Simulation summary

crystal; space group; case; functional; remark; result
amorphous InGaZnO4 with a surface OH density of 6.9 nm⁻²; -; "F atom (in a molecule with no bond to the surface; bonded to H; accepting 2 H bonds from O, donating an H bond to O) of intact adsorbed HF, coverage 0.86 per nm²"; r²SCAN ΔSCF on r²SCAN+rVV10 geometries; "its lab check passed, but had no case like this; one small patch, and a learned potential made the glass; the surface is metastable, as it has a lower form; at best metastable, as a reacted form is lower; a bond of the surface opens"; core-level F 1s binding energy (from the vacuum level of the adsorbate-free surface, calibrated to one measured line) 689.45 eV
titanium disilicide; #70; isolated 1.24 nm thick (010) slab, with a the shortest axis and c the longest, 18 atomic layers, both faces Si-terminated and cut 0.72 Å above the next Ti layer, with 4.9 N atoms/nm² adsorbed in an ordered layer on the top face; RPBE on rescaled r²SCAN geometries; "not checked against measurements; partly reconstructed from the ideal cut"; adsorption energy per N atom (against ½ N2, negative if bound, without zero-point energy) -0.24 eV
α-cristobalite SiO2(101) with 4.9 single silanols per nm²; -; "O atom (in C2CoNO3; bonded to N; accepting an H bond from O) of the adsorbed product of the step Co(CO)3(NO) → Co(CO)2(NO)* + CO, coverage 0.61 per nm²"; r²SCAN ΔSCF on r²SCAN+rVV10 geometries; "not checked against measurements; the product may have lower forms"; "core-level O 1s binding-energy shift (relative to O bonded to N in gaseous Co(CO)3(NO)) -1.27 eV; initial-state part of the O 1s shift (relative to O bonded to N in gaseous Co(CO)3(NO)) -0.70 eV; final-state (screening) part of the O 1s shift (relative to O bonded to N in gaseous Co(CO)3(NO)) -0.57 eV"
loss of one H atom from adsorbed CH3OH to the Mo(110) surface, leaving CH2OH* and H*, at a CH2CHCHCH2 precoverage of 1.8 per nm²; -; 1.12 nm² cell; rev-vdW-DF2; "not checked against measurements; the layer has a lower arrangement that the search missed"; reaction energy (each species adsorbed separately) -0.74 eV